Within r2SCAN on HSE06 geometries, an oxygen divacancy in monoclinic GaInO4Zn (P2/m) (Ga and Zn ordered in rows, charge +1, spin 1/2, on the O site with 3 In and 1 Zn at a mean 2.12 Å and the O site with 3 In and 1 Zn at a mean 2.12 Å, about C2h symmetry, nucleus: Ga with 5 O at 1.88 to 2.15 Å, 3.62 Å from the atom with the most spin, mean of 4 alike) (remark: this charge is never the stable one; the isotropic part lacks core polarization; in a test radical the isotropic part was over 25% off the all-electron value) is found to have a ⁶⁹Ga isotropic hyperfine coupling of 22.1 MHz and an anisotropic part (A∥ − a_iso)/2 of the ⁶⁹Ga hyperfine interaction of 0.13 MHz.

A surface Mo atom (bonded to H and 10 Mo, and to C of the adsorbate; level with the adsorbate-free surface's top heavy atom) beside intact adsorbed HCHO on adsorbate-free Mo(110) (adsorbed at a surface density of 0.89 × 10¹⁴ per cm²) was studied in RPBE ΔSCF on r2SCAN+rVV10 geometries, where its BE(Mo 3d5/2) relative to the Fermi edge with single-line experimental calibration equals 227.72 eV and its Mo 3d5/2 binding energy shift relative to the substrate peak equals -0.17 eV.

Within RPBE//r2SCAN+rVV10, the reaction Si(hfac)* + Hhfac(g) → Si(hfac)2* + H* (on O) at a top Si atom (originally bonded to 4 O) on a-SiO2 with 1.4 free OH/nm² (lateral cell area of 1.45 nm²) (remark: not checked against measurements; a state may be metastable; another Si also takes a fifth neighbour, which the equation doesn't show; crowded by its periodic images; one patch of a glass that a learned potential made; the site is in a strained three-membered ring; the surface is metastable, as it has a lower form) is found to have an energy of reaction for ligand uptake of 0.09 eV.

Within rev-vdW-DF2//r2SCAN+rVV10, the reaction Al* + 3 F* + 2 pyridine(g) → Al vacancy + AlF3(py)2(g) (py = pyridine) at a top Al atom (originally bonded to 5 F) on glassy AlF3 (lateral cell area of 1.39 nm²) (remark: not checked against measurements; one site of one small amorphous model) is found to have a ΔE_rxn per atom removed (overall reaction) of 1.09 eV.

An I atom (bonded to 2 Hf of the surface) of reacted SiI4 (split into I3Si (on Hf and O) and I (on Hf)) on bare monoclinic-phase HfO2 (-111) substrate (adsorbed at a surface density of 0.76 × 10¹⁴ per cm²) was studied in PBEsol ΔSCF on r2SCAN+rVV10 geometries (remark: its lab check passed, but had no case like this; other products may be lower), where its BE(I 3d5/2) relative to E_vac of the surface prior to adsorption (single-line experimental calibration) equals 624.04 eV.

a shorted parallel-plate capacitor made of (0001)-oriented WZ Ga0.67Sc0.33N and (111)-oriented, silicon-terminated CoSi2 electrodes (8 cation planes, ordered alloy with zigzag minority-cation chains, fluorite CoSi2 in-plane strained to the film, abrupt interfaces and one domain) was studied in r2SCAN+rVV10 (remark: the same calculation in HSE06 missed its lab check), where its electron SBH at the interface on the tail side of the polarization vector equals 0.86 eV, its electron injection barrier at the electrode to which the polarization points equals 1.53 eV, its Φ_p (P pointing away from the interface) equals 2.63 eV and its Φ_p (P pointing toward the interface) equals 1.96 eV.

Zr_i migration in orthorhombic N2OSi2 (Cmc2_1) (path: the lowest for long-range travel along one line, charge +2) was studied in DFT-PBEsol (remark: not checked against measurements), where its activation energy for migration equals 1.26 eV and its pressure derivative of the migration barrier, dE_m/dP equals 4.1 Å3.

Within DD-PBE0 on HSE06 geometries, gallium-site manganese in zinc-blende AsGa (F-43m) (charge 0, spin 2, about C3v symmetry, nucleus: As with 3 Ga at 2.43 to 2.44 Å and 1 Mn at 2.50 Å, 2.5 Å from the atom with the most spin, mean of 3 alike) is found to have a ⁷⁵As NQCC of -80.5 MHz and an integrated spin magnetization in the atom's Voronoi volume of -0.007 electrons.

An ordered monolayer of the sulfonic acid C8H18O3S (R-SO3H → RSO3* + H*, R = octyl, H* on a surface anion) on rutile TiO2, clean (110) surface (surface density 2.61 molecules per nm², 1 in each cell) was studied in rev-vdW-DF2 (remark: this kind of calculation missed its lab check; sensitive to the slab's thickness; such changes were mostly too negative), where its work function shift relative to the uncoated surface, from the vacuum potential step in the absence of band bending equals -1.09 eV.

Within LDA on r2SCAN+rVV10 geometries, a shorted capacitor of polar (Pca21) Hf0.5Zr0.5O2 (001) on Ti-ended TiN(111) and under Au(111) (8 cation planes thick, ordered alloy, rock-salt TiN and fcc Au strained to fit the film, abrupt single-domain model, polarization counted from cubic fluorite, at the top electrode) (remark: the same calculation in r2SCAN+rVV10 missed its lab check; an electrode reconstructed; includes any change in the interface's bonding) is found to have a Φ_n(P away from electrode) − Φ_n(P toward electrode) of -0.98 eV.

Copper diffusing by the vacancy mechanism in cubic Au (Fm-3m) (substituting for Au, as a complex with a vacant Au site) was studied in PBEsol on r2SCAN geometries (remark: not checked against measurements), where its 3D migration barrier equals 0.65 eV, its highest transition-state energy among the impurity hops, referenced to the ground-state impurity–vacancy complex equals 0.65 eV and its solute–vacancy binding enthalpy at 0 K (positive when the pair is bound) equals 0.02 eV.

CH3OH(ads) → CH3(ads) + OH(ads) on ethylbenzene-precovered Ru(0001) (1.3 PhEt per nm²) (1.59 nm² cell, PhEt: ethylbenzene) was studied in r2SCAN+rVV10//rev-vdW-DF2 (remark: the same calculation in rev-vdW-DF2 missed its lab check on clean surfaces' barriers; only an estimate, as no saddle converged), where its E_a from the adsorbed reactant equals 1.07 eV, its reverse activation barrier from the separately adsorbed products equals 2.03 eV and its transition-state level on the energy profile, with the gas-phase reactant as zero equals 0.30 eV.

Within RPBE//r2SCAN+rVV10, the ligand transfer F* + TaCl5 → Cl* + TaFCl4, which hands Cl to a top Al atom (originally bonded to 3 O and 3 F) on fluorinated α-Al2O3(0001), with 15.3 F per nm² (1.37 nm² cell) (remark: r2SCAN+rVV10 missed its lab check on barriers; a lower path may exist; a surface atom is also pulled from its site) is found to have an intrinsic barrier from the adsorbed state of 2.17 eV, an energy of the transition state relative to the isolated reactants of 2.54 eV and an E_a,reverse relative to an intermediate of 0.50 eV.

the aqueous cleavage of the Si-O bond of Si(NH2)(OH)2-OSiH3 (a cluster model of silicon oxynitride) by HO2⁻ (keeping its O-O bond) (3 additional explicit H₂O, etchant at 1 mol L⁻¹, alternative pathway (associative) rather than the lowest found) was studied in r2SCAN-D4/SMD//B3LYP-D4 (remark: this method missed its lab check), where its activation free energy at 25 °C (largest rise from the reactants or any earlier minimum) equals 57.9 kJ/mol.

Within hybrid DFT (HSE06), an antimony vacancy in zinc-blende GaSb (M_tot = 0 μ_B at q = +1, M_tot = 1 μ_B at q = 0) (remark: one charge is never the lowest (negative U); one vibration describes it poorly; such values missed their lab check) is found to have a HR factor, q = +1, starting at the q = 0 geometry of 39, a ħω_eff, charge state q = +1, along the +1/0 configuration coordinate of 10 meV, a HR factor, q = 0, starting at the q = +1 geometry of 33 and a ħω_eff, charge state q = 0, along the +1/0 configuration coordinate of 9 meV.

Within RPBE//rev-vdW-DF2, cyclo[CH2CH2CH2CH2CH2] adsorbed on Al-terminated NiAl(100) (remark: the same calculation in rev-vdW-DF2 missed its lab check) is found to have a surface binding energy of the adsorbate, E_b (negative if bound) of 0.18 eV and an E_form using CH4 gas and H2 gas as references of 4.29 eV.

Within r2SCAN+rVV10//rev-vdW-DF2, the reaction Hf(N(CH3)2)2Cp(NH)* → Hf(N(CH3)2)2CpN* + H* on Hf/N-terminated HfN(100) (remark: the same calculation in rev-vdW-DF2 missed its lab check) is found to have an E_a from the adsorbed reactant of 2.23 eV.

the gas-phase reaction Ru(cymene) + C6H5OH → RuH(OC6H5)(cymene) (second reactant: a molecular model of a phenolic hydroxyl; surface modeled: an oxidised carbon mask, or a resist; cymene: p-cymene) was studied in transition-state theory with Eckart tunneling on PW6B95-D3(BJ)//ωB97X-D3(BJ) (ωB97X-V for some structures) (remark: not checked against measurements; another of the model's groups binds in the highest saddle, which may lie too low; needs a change of spin, so may be far slower; another path, which needs no crossing of spins, may set the rate; overstated, as the saddle lies below the reactants), where its log10 k (k in cm³ molecule⁻¹ s⁻¹, 100 °C, singlet path, high-pressure limit) equals -9.6, its log10 k (k in cm³ molecule⁻¹ s⁻¹, 200 °C, singlet path, high-pressure limit) equals -10.7, its log10 k (k in cm³ molecule⁻¹ s⁻¹, 300 °C, singlet path, high-pressure limit) equals -11.8 and its log10 k (k in cm³ molecule⁻¹ s⁻¹, 400 °C, singlet path, high-pressure limit) equals -12.5.

CoCp(CO)2 adsorbed on Si-terminated CoSi2(111) precovered with 3.4 (Cp) per nm² (1.49 nm² cell) was studied in rev-vdW-DF2 (remark: this method missed its lab check on clean surfaces; the search may have missed a lower arrangement of the layer), where its surface binding energy of the adsorbate, E_b (negative if bound) equals -0.64 eV.

Within HSE06-D3(BJ)//r2SCAN+rVV10, the reaction H2(g) + CH3* → H* + CH4(g) (exchange with a surface group; the molecule's H atom bonds to the surface group's C atom, and the rest of the molecule stays on the surface) at a surface In atom on otherwise clean InP(110) (a neighbouring P bears H, 1.47 nm² cell) (remark: not checked against measurements) is found to have an energy of adsorption before reaction, with negative values for bound states of -0.13 eV, an energy of the separated products relative to the separated reactants of -0.07 eV, a ΔE_rxn from the separated reactants to the adsorbed products, prior to desorption of -0.35 eV and an energy required to desorb the gaseous product of 0.28 eV.

Within r2SCAN+rVV10//rev-vdW-DF2, the reaction Rh(acac)(cod)* → Rh(cod)* + acac* on Rh(211) precovered with 5.6 Al per nm² (1.78 nm² cell, acac: acetylacetonate, cod: 1,5-cyclooctadiene) (remark: the same calculation in rev-vdW-DF2 missed its lab check on clean surfaces' barriers; no saddle was found on the path; the slab's lower magnetic state isn't used; the top lies below the separated reactants or products) is found to have a highest energy on the proposed pathway, relative to the vapor-phase reactant of -3.77 eV.

A Zn atom (bonded to 4 O at 1.93 to 2.18 Å; 5.1 Å from the defect's centre; 2.1 Å into the amorphous SiO2 from the interface) at an O vacancy with added H (charge +3; 3.0 Å into the amorphous InGaZnO4 from the interface) in a stack of a-SiO2-coated a-InGaZnO4 was studied in HSE06 ΔSCF (remark: atoms' shifts narrowly missed their lab check; one small model of the interface; includes a wider rearrangement of the stack; an unsure alignment; atoms move off their sites; the passivant doesn't stay bonded at the defect; includes this model's interface dipole), where its core-level shift (CLS) of Zn 2p from its mean binding energy inside the pristine (defect-free) amorphous InGaZnO4 equals 2.62 eV.

Within LAK on r2SCAN geometries, an O atom (bonded to 3 In and 1 Zn; 3.72 Å from the defect) at interstitial H (charge -1; as H on metal; nearest metals Zn at 1.7 Å, Zn at 1.7 Å, Zn at 2.1 Å, In at 3.4 Å and Zn at 3.5 Å) in amorphous In-Zn mixed oxide with a molar In-to-Zn ratio of 1:1 (remark: such values missed their lab check; a learned potential made the glass; usually not the lowest form at this charge; includes a lasting rearrangement of the glass; the sign means little, as η is near 1) is found to have a ¹⁷O C_Q of 2.19 MHz.

Within DFT (r2SCAN), helium trapped by the nitrogen vacancy in cubic NW (Pm-3m) (He coordinated by 5 N) is found to have a QTAIM atomic charge q(He) of -0.07 e and a volume of the He atom's Bader basin of 4.4 Å3.

Within RPBE, a regular Si-O bond near the interface of the (100) face of orthorhombic Hf0.5Zr0.5O2 on amorphous SiO2 (0.6 Å into the amorphous SiO2 from interface 1, total charge 0, reaction: among the atoms of Si-O + NH3, a step that breaks Hf-O, Hf-O and N-H and forms Hf-O and O-H) (remark: one path at one site in one model; not checked against measurements) is found to have an energy of the final state relative to the initial state of 2.56 eV.

nitrogen on the oxygen site near the Al2O3/GaN(0001) interface (4.6 Å into the amorphous Al2O3 from interface 2, the N face, (000-1), of GaN against Al2O3, at a site bonded to 3 Al, Fermi level at the VBM of GaN, against N2 molecules and O2 molecules) was studied in HISS (remark: one site in one model; not checked against measurements), where its E^f (q = +1) equals 3.69 eV, its E^f (q = 0) equals 5.15 eV and its E^f (q = -1) equals 7.38 eV.

Within LAK on r2SCAN geometries, a Ga atom (bonded to 5 O; 3.87 Å from the defect) at interstitial H (charge -1; as H on metal; nearest metals Ga at 1.6 Å, In at 2.1 Å, Ga at 3.0 Å, Ga at 3.0 Å and Ga at 3.3 Å) in amorphous In-Ga mixed oxide with a molar In-to-Ga ratio of 1:5 (remark: such values missed their lab check; a learned potential made the glass; usually not the lowest form at this charge) is found to have a ⁷¹Ga quadrupolar coupling constant C_Q of 13.6 MHz.

W impurity in tetragonal Al3Nb (I4/mmm) (chemical potentials bounded by the elemental phases or spontaneous vacancy formation, competing compounds not considered) was studied in optB86b-vdW on r2SCAN geometries (remark: the same calculation in r2SCAN missed its lab check; this route is in doubt), where its Nb-rich equilibrium activation enthalpy of diffusion via V_Al, with its most stable site as the zero of energy equals 2.84 eV and its Al-rich equilibrium activation enthalpy of diffusion via V_Al, with its most stable site as the zero of energy equals 5.64 eV.

gaseous NbF5(NCMe) (name: (acetonitrile)pentafluoroniobium) was studied in binary-encounter-Bethe (BEB) theory on Hartree-Fock orbitals with an ωB97M-V threshold (remark: not checked against measurements; its ionization threshold is unsure), where its electron-impact total ionization cross section (TICS) at 200 eV equals 11.9 Å², its electron-impact total ionization cross section (TICS) at 500 eV equals 7.78 Å² and its electron-impact total ionization cross section (TICS) at 1000 eV equals 4.94 Å².

Within DFT (r2SCAN), an In atom (bonded to 5 O and 1 H; to 5 O without the defect; 2.26 Å from the defect) at interstitial H (charge -1; as H on metal; nearest metals Zn at 1.7 Å, In at 1.9 Å, In at 2.3 Å, In at 3.1 Å and In at 3.4 Å) in amorphous In-Zn mixed oxide with a molar In-to-Zn ratio of 5:1 (remark: not checked against measurements; a learned potential made the glass; usually not the lowest form at this charge; without the cell's charged background, about 0.2 eV higher per unit of positive charge; with the core hole its sign may differ) is found to have an In 1s XPS binding energy shift (initial-state approximation) referenced to the mean of all In sites in the defect-free film of 0.09 eV and an initial-state contribution to the In 1s binding energy shift, referenced to the same atom with no defect present of -0.21 eV.

Within PBEsol ΔSCF on HSE06 geometries, a Si atom (bonded to 1 H at 1.50 Å, 2 O at 1.64 Å and 1 Si at 2.28 Å; bonded to the added H; 0.5 Å into the amorphous SiO2 from the interface) at interstitial H (charge 0; spin moment 1 μB; 0.1 Å into the Si from the interface) in a stack of SiO2 film on the Si(001) substrate in model 2 (remark: atoms' shifts narrowly missed their lab check; one small model of the interface; the mean of any spin-split line; the frozen core made Si's shifts 12% too large in test molecules) is found to have a defect-induced shift in the Si 2p binding energy of the same atom of -0.12 eV.

Within optB88-vdW//rev-vdW-DF2, SiFCH3* → CH3* + SiF* on the Si-terminated ZrSi2(021) surface (c < a < b) (remark: not checked against measurements) is found to have a surface reaction energy ΔE, each adsorbate in its own cell of -0.43 eV.